We ran PBEsol on rescaled r²SCAN geometries on a suspended 0.97 nm diameter [110]-oriented nanowire of tetragonal Al3Hf (I4/mmm, tetragonal) (D0_22, 24-atom repeat unit (Al18Hf6), T = 300 K, axial transport) (remark: not checked against measurements) and found that its conductance in the ballistic limit is 4.94 G₀, its G_ballistic/A is 0.522 ×10¹⁵ S/m², its area-normalized ballistic conductance relative to bulk is 1.13 and its (σ/τ)/(σ/τ)_bulk at equal constant τ is 0.457.

When a suspended 0.44 nm diameter [10-10]-oriented nanowire of trigonal Pd2Al3 (P-3m1, trigonal) (7 atoms/cell, cell formula Al4Pd3, 300 K, I ∥ wire axis) is calculated with RPBE on rescaled r²SCAN geometries (remark: not checked against measurements; partly reconstructed from the ideal cut; run without spin, though it may be magnetic), the conductance in the ballistic limit is 1.55 G₀, the G_ballistic/A is 0.766 ×10¹⁵ S/m², the area-normalized ballistic conductance relative to bulk is 1.37 and the (σ/τ)/(σ/τ)_bulk at equal constant τ is 1.17.

We ran RPBE on rescaled r²SCAN geometries on a free-standing 1.54 nm diameter [110] nanowire of Ta (Im-3m) (48 atoms per repeat, 300 K, current along the wire) (remark: not checked against measurements; functionals differ widely on its moments) and found that its ballistic-limit conductance (chemical potential shift Δμ = -0.2 eV) is 13.2 G₀, its ballistic-limit conductance (chemical potential shift Δμ = -0.1 eV) is 11.2 G₀, its ballistic-limit conductance (chemical potential shift Δμ = +0.1 eV) is 12.9 G₀ and its ballistic-limit conductance (chemical potential shift Δμ = +0.2 eV) is 11.7 G₀.

We ran PBEsol on rescaled r²SCAN geometries on a suspended 0.8 nm diameter [110]-oriented nanowire of cubic OsAl (Pm-3m, cubic) (16 atoms/cell, cell formula Al8Os8, 300 K, I ∥ wire axis) (remark: not checked against measurements; partly reconstructed from the ideal cut; functionals differ widely on its moments; its moments gain little, and may vanish with more k-points) and found that its ballistic-limit conductance (chemical potential shift Δμ = -0.2 eV) is 5.05 G₀, its ballistic-limit conductance (chemical potential shift Δμ = -0.1 eV) is 5.16 G₀, its ballistic-limit conductance (chemical potential shift Δμ = +0.1 eV) is 4.45 G₀ and its ballistic-limit conductance (chemical potential shift Δμ = +0.2 eV) is 3.57 G₀.

We ran RPBE on rescaled r²SCAN geometries on a free-standing 0.63 nm diameter [111] nanowire of Nb3Al (Pm-3n) (16 atoms per repeat, as Al4Nb12, 300 K, current along the wire) (remark: not checked against measurements; partly reconstructed from the ideal cut; functionals differ widely on its moments; its moments gain little, and may vanish with more k-points) and found that its ballistic-limit conductance (chemical potential shift Δμ = -0.2 eV) is 1.57 G₀, its ballistic-limit conductance (chemical potential shift Δμ = -0.1 eV) is 0.945 G₀, its ballistic-limit conductance (chemical potential shift Δμ = +0.1 eV) is 1.18 G₀ and its ballistic-limit conductance (chemical potential shift Δμ = +0.2 eV) is 1.77 G₀.

We ran PBEsol on rescaled r²SCAN geometries on a free-standing 1.02 nm diameter [0001] nanowire of Ta2N (P-3m1) (30 atoms per repeat, as Ta20N10, 300 K, current along the wire) (remark: not checked against measurements; functionals differ widely on its moments) and found that its conductance in the ballistic limit is 3.16 G₀, its G_ballistic/A is 0.302 ×10¹⁵ S/m², its area-normalized ballistic conductance relative to bulk is 0.332, its (σ/τ)/(σ/τ)_bulk at equal constant τ is 0.0532 and its percentage of ballistic conductance carried by majority-spin electrons is 44 %.

We ran RPBE on rescaled r²SCAN geometries on a free-standing 1.26 nm diameter [111] nanowire of ScAl (Pm-3m) (38 atoms per repeat, as Al19Sc19, 300 K, current along the wire) (remark: not checked against measurements; partly reconstructed from the ideal cut; functionals differ widely on its moments) and found that its ballistic-limit conductance (chemical potential shift Δμ = -0.2 eV) is 3.54 G₀, its ballistic-limit conductance (chemical potential shift Δμ = -0.1 eV) is 4.42 G₀, its ballistic-limit conductance (chemical potential shift Δμ = +0.1 eV) is 3.50 G₀ and its ballistic-limit conductance (chemical potential shift Δμ = +0.2 eV) is 3.00 G₀.

When a suspended 0.81 nm diameter [100]-oriented nanowire of cubic OsSi (osmium monosilicide) (Pm-3m, cubic) (12 atoms/cell, cell formula Os6Si6, 300 K, I ∥ wire axis) is calculated with r2SCAN (remark: not checked against measurements; magnetic here, unlike the bulk, perhaps spuriously; functionals differ widely on its moments; its moments gain little, and may vanish with more k-points), the conductance in the ballistic limit is 6.52 G₀, the G_ballistic/A is 0.974 ×10¹⁵ S/m², the area-normalized ballistic conductance relative to bulk is 2.24, the (σ/τ)/(σ/τ)_bulk at equal constant τ is 0.719 and the percentage of ballistic conductance carried by majority-spin electrons is 44 %.

We ran PBEsol on rescaled r²SCAN geometries on a suspended 0.81 nm diameter [100]-oriented nanowire of tetragonal Al3Zr (zirconium trialuminide) (I4/mmm, tetragonal) (D0₂₃ structure, 12 atoms per repeat unit, composition Al9Zr3, 300 K, current along the wire axis) (remark: not checked against measurements; functionals differ widely on its moments; its moments gain little, and may vanish with more k-points) and found that its conductance in the ballistic limit is 4.77 G₀, its G_ballistic/A is 0.720 ×10¹⁵ S/m², its area-normalized ballistic conductance relative to bulk is 1.63 and its (σ/τ)/(σ/τ)_bulk at equal constant τ is 0.764.

We ran RPBE on rescaled r²SCAN geometries on a suspended 0.86 nm diameter [001]-oriented nanowire of orthorhombic IrSi (iridium monosilicide) (Pnma, orthorhombic) (26 atoms/cell, cell formula Ir13Si13, 300 K, I ∥ wire axis) (remark: not checked against measurements) and found that its conductance in the ballistic limit is 2.01 G₀, its G_ballistic/A is 0.260 ×10¹⁵ S/m², its area-normalized ballistic conductance relative to bulk is 0.800 and its (σ/τ)/(σ/τ)_bulk at equal constant τ is 0.572.

When a suspended 1.36 nm diameter [010]-oriented nanowire of orthorhombic PdSi (palladium monosilicide) (Pnma, orthorhombic) (34 atoms/cell, cell formula Pd17Si17, 300 K, I ∥ wire axis) is calculated with r2SCAN (remark: not checked against measurements), the ballistic-limit conductance (chemical potential shift Δμ = -0.2 eV) is 7.50 G₀, the ballistic-limit conductance (chemical potential shift Δμ = -0.1 eV) is 7.76 G₀, the ballistic-limit conductance (chemical potential shift Δμ = +0.1 eV) is 6.79 G₀ and the ballistic-limit conductance (chemical potential shift Δμ = +0.2 eV) is 7.13 G₀.

When a suspended 0.98 nm diameter [001]-oriented nanowire of orthorhombic Cu3Al (Pmmn, orthorhombic) (transport along the wire at 300 K, repeat unit Al7Cu21 (28 atoms), axes chosen so that a is shorter than b) is calculated with r2SCAN (remark: not checked against measurements), the ballistic-limit conductance (chemical potential shift Δμ = -0.2 eV) is 7.59 G₀, the ballistic-limit conductance (chemical potential shift Δμ = -0.1 eV) is 7.33 G₀, the ballistic-limit conductance (chemical potential shift Δμ = +0.1 eV) is 6.15 G₀ and the ballistic-limit conductance (chemical potential shift Δμ = +0.2 eV) is 6.40 G₀.

We ran r2SCAN on a suspended 0.45 nm diameter [10-10]-oriented nanowire of hexagonal TaSi2 (tantalum disilicide) (P6222, hexagonal) (9 atoms/cell, cell formula Ta3Si6, 300 K, I ∥ wire axis) (remark: not checked against measurements; partly reconstructed from the ideal cut) and found that its conductance in the ballistic limit is 1.98 G₀, its G_ballistic/A is 0.979 ×10¹⁵ S/m², its area-normalized ballistic conductance relative to bulk is 2.75 and its (σ/τ)/(σ/τ)_bulk at equal constant τ is 3.29.

When a suspended 0.96 nm diameter [2-1-10]-oriented nanowire of hexagonal Pd2Si (dipalladium silicide) (P-62m, hexagonal) (33 atoms/cell, cell formula Pd22Si11, 300 K, I ∥ wire axis) is calculated with RPBE on rescaled r²SCAN geometries (remark: not checked against measurements; partly reconstructed from the ideal cut; very sensitive to the Fermi level), the conductance in the ballistic limit is 3.50 G₀, the G_ballistic/A is 0.366 ×10¹⁵ S/m², the area-normalized ballistic conductance relative to bulk is 1.02 and the (σ/τ)/(σ/τ)_bulk at equal constant τ is 0.355.

We ran RPBE on rescaled r²SCAN geometries on a suspended 0.64 nm diameter [001]-oriented nanowire of tetragonal Ta2Si (ditantalum silicide) (I4/mcm, tetragonal) (10 atoms/cell, cell formula Ta6Si4, 300 K, I ∥ wire axis) (remark: not checked against measurements; functionals differ widely on its moments; gapped, so only thermal carriers conduct and the value is very unsure) and found that its conductance in the ballistic limit is 0.0672 G₀, its G_ballistic/A is 0.0161 ×10¹⁵ S/m², its area-normalized ballistic conductance relative to bulk is 0.0325 and its (σ/τ)/(σ/τ)_bulk at equal constant τ is 0.0095.

When a free-standing 0.82 nm diameter [100] nanowire of HfSi2 (Cmcm) (12 atoms per repeat, as Hf4Si8, 300 K, current along the wire) is calculated with PBEsol + non-self-consistent spin-orbit coupling on rescaled r²SCAN geometries (remark: not checked against measurements; partly reconstructed from the ideal cut), the ballistic-limit conductance (chemical potential shift Δμ = -0.2 eV) is 3.45 G₀, the ballistic-limit conductance (chemical potential shift Δμ = -0.1 eV) is 3.03 G₀, the ballistic-limit conductance (chemical potential shift Δμ = +0.1 eV) is 3.02 G₀ and the ballistic-limit conductance (chemical potential shift Δμ = +0.2 eV) is 2.97 G₀.